- diamond cubic Sn, +0.8% [001] uniaxial strain: TM density of states N(E) averaged over approximately EF ± 0.2 eV 0.039 states/eV per atom, E_strained − E_unstrained 0.096 meV/atom, applied uniaxial stress (σ > 0 for tension) 0.195 GPa
- YZnSbO (P4/nmm, No. 129): MACE-MPA-0 (machine-learned potential) atomic volume 20 Å³ per atom
- K₂SrNi₂S₄ (C2/m, No. 12): MACE-MPA-0 (machine-learned potential) atomic volume 25 Å³ per atom
- B2 NiAl, [001]–[110] shear strain: +4.5%: PBEsol+DMFT largest screened d-shell local moment in the paramagnetic phase 0.048 μB, largest unscreened (instantaneous) d-shell local moment 0.929 μB, quasi-particle mass in units of the bare band mass 1.158
- Ga3AlPAs3 (Pmm2), +1.5% uniaxial strain along [010]: GGA-PBEsol E_strained − E_unstrained 1.750 meV/atom, applied uniaxial stress (σ > 0 for tension) 1.682 GPa
- RbKTl₂Br₂Cl₂ (P2/m, No. 10): DFT-LDA S-wave velocity of the polycrystalline material 1.373 km s⁻¹, ΘD (elastic) 143.2 K
- Zn₂Al₂Se₃Te₂ (P-3m1, No. 164): LDA+U mh* (harmonic average over directions) 0.558 m₀
- CdHg₅Se₂Te₄ (C2, No. 5): r²SCAN ρ 7.397 g cm⁻³, avg. NN distance rNN 2.760 Å, a-axis length 6.451 Å, lattice constant b 19.24 Å, lattice constant c 6.451 Å, conventional-cell β 90.02 °
- Cd₂Hg₂ZnS₅ (Cm, No. 8): Stillinger-Weber (force field) lowest zone-center optical phonon frequency (negative if imaginary) 59.91 cm⁻¹
- Fr2Ga2P2O (C2/m): GGA-PBEsol atomic volume 25 Å³ per atom
- Li₄TeSeS₄ (C2/m, No. 12): WC mh* (harmonic average over directions) 0.853 m₀
- 27R-SiC (R3m), +1% uniaxial strain along [0001]: r²SCAN E_strained − E_unstrained 1.804 meV/atom, applied uniaxial stress (σ > 0 for tension) 5.561 GPa